PBE+D3(BJ) predicts that an O$_{S}$ center in orthorhombic SiS$_2$ (1 in 24) has a lattice parameter along the a axis of 5.304 angstrom, a cell length b of 9.701 angstrom, a cell length c of 5.474 angstrom, an average of the 2 shortest interatomic distances from the doping site of 1.681 angstrom and a per-atom volume change ΔV/V$_0$ of -0.952 %.